Computed values

FePt₂B (Pnma) | SOGGA | net magnetization: 0.7 μ_B/atom
TiMoRu₂ (P4/mmm), (100) biaxial strain, ε = -1.6% | GGA-PBEsol | ⟨vF⟩: 4.217 10⁵ m/s | E_strain: 11.14 meV/atom | mean in-plane stress σ∥ (positive = tensile): -7.673 GPa
Eu₂Zn₂SiGe (P-6m2) | GGA-PBEsol | spin polarization near the Fermi level: 93.87 % | maximum local spin moment: 6.517 Bohr magnetons
Hf₅Mo₄ (P-3m1) | r²SCAN | cell volume per atom: 19 Å³/atom
C₄H₃P₃ (Pc) | rVV10 (remark: doubtful) | hole effective mass (harmonic mean over directions): 2.451 m_e
Sc₂InS (P6₃/mmc) | SG4 | cell volume per atom: 20 Å³/atom
Ni₁₂AlAgCu₂ (P-1), (010) biaxial strain, ε = +3% | r²SCAN | lattice parameter along the a axis: 4.450 Å | b lattice parameter: 6.487 Å | lattice parameter c: 6.850 Å | density: 8.765 g/cm3 | mean nearest-neighbour distance: 2.439 Å | smallest first-neighbour distance of silver: 2.536 Å
Pt₃PdSe₈ (R-3m), strained +3.6% in shear between [11-20] and [0001] | r2SCAN-L | DOS within ~0.4 eV of EF: 0.151 states/eV per atom
InAl₃Sb₂As₂ (R3m) | GGA-PBEsol | cell volume per atom: 27 Å³/atom
Tl₂MnSnTe₄ (I-42m), +2% biaxial strain in (001), no Poisson relaxation | r²SCAN | maximum local spin moment: 4.381 Bohr magnetons | E_strain: 3.697 meV/atom | mean in-plane stress σ∥ (positive = tensile): 0.904 GPa
HgCu3S3Te (P3m1) | MACE-MPA-0 (machine-learned potential) (remark: without LO-TO splitting) | highest Γ-point phonon frequency: 306 cm-1
As4S3Te3, sheet, -1.5% biaxial strain in its plane | HSE06@PBE | calculated energy gap: 1.2 eV
LiCuGa₂Te₄ (I-42m) | PET-OMat-S (machine-learned potential) | cell volume per atom: 29 Å³/atom
AuZn2Ga (P4/mmm) | PET-OMAD-S (machine-learned potential) | stiffness matrix element C11: 90.48 GPa | stiffness matrix element C12: 95.79 GPa | stiffness matrix element C13: 79.98 GPa | stiffness matrix element C33: 216.4 GPa | stiffness matrix element C44: 42.18 GPa
LaFe₂Ga (P6₃/mmc) | LDA | DOS within ~0.2 eV of EF: 0.873 states/eV per atom | spin polarization near the Fermi level: 13.20 % | maximum local spin moment: 0.910 Bohr magnetons
CaLaAuZn (F-43m) | r²SCAN | DOS within ~0.2 eV of EF: 0.671 states/eV per atom | ⟨vF⟩: 4.529 10⁵ m/s